Simulation summary

Task: estimate the r2SCAN with HSE06 band edges result for Ti on Zr's site in ZrO2 (space group Pca21) (in the growth that favours it most).
Answer: formation energy at the VBM for charge state +2 -1.25 eV and formation energy at the VBM for charge state 0 0.59 eV

Q: What does HSE06+SOC give for holes in SnCaO3 (space group Cmcm, #63)?
A: The Seebeck coefficient at 300 K and a carrier concentration of 1e+18 cm⁻³ is 763 uV/K, the Seebeck coefficient at 300 K and a carrier concentration of 1e+19 cm⁻³ is 565 uV/K, the Seebeck coefficient at 300 K and a carrier concentration of 1e+20 cm⁻³ is 369 uV/K and the Seebeck coefficient at 300 K and a carrier concentration of 1e+21 cm⁻³ is 187 uV/K.

Task: estimate the DFT-r2SCAN result for Sn5In4 (space group C2/m, #12).
Answer: energy above the ground-state hull 70 meV/atom

Task: estimate the r2SCAN+SOC result for Ti6Fe5Ir (space group Immm).
Answer: orbital magnetic moment of iridium with spins along the b axis 0.028 Bohr magnetons

Q: What does DFT-r2SCAN give for IrRhV2 (space group Amm2, #38) (remark: The state that began with all its spins parallel has lost its moments, and lies 1.6 meV per spin above this order in r2SCAN, which is far less than parallel spins do in the model. So its spins don't follow the model, and none of these values can be relied on)?
A: The paramagnetic Curie–Weiss temperature is -212 K.

Q: What does DFT-r2SCAN give for Ti2CaO4 (space group Pmmn, #59)?
A: The Neel temperature is 170 K, the T_MFA is 278 K, the paramagnetic Curie–Weiss temperature is 31 K, the energy span of the magnon dispersion is 258 meV, the max. magnon speed is 37 km s⁻¹ and the min. magnon speed is 21 km s⁻¹.

Q: What does DFT-r2SCAN give for Sn4Ti6Gd (space group R-3m, #166)?
A: The magnitude of ms(Gd) with SOC is 7.12 Bohr magnetons, the magnitude of ms(Ti) with SOC is 0.90 Bohr magnetons and the total spin moment M_spin with spin–orbit coupling (SOC) is 0.52 μB per formula unit.

Q: What does DFT-r2SCAN give for Al3IrSr (space group Imma, #74)?
A: The Vzz(Ir) is -9.71 ×10²¹ V/m², the η of the EFG at Ir is 0.58, the unsigned quadrupole coupling constant (QCC) of Ir is 192 MHz and the highest-frequency Ir NQR line is 101 MHz.